DFT results

When Li4HF3 in Pm-3m is calculated with PET-MAD-S 1.6+D3(BJ) (machine-learned potential), the lowest zone-centre optic mode frequency (negative when imaginary) is 258.0 cm-1.

We ran r2SCAN+D3(BJ) on CB4Cl6O in R3m, rhombohedral (+1.5% shear strain between [0001] and [11-20]) and found that its calculated band gap is 4.5 eV.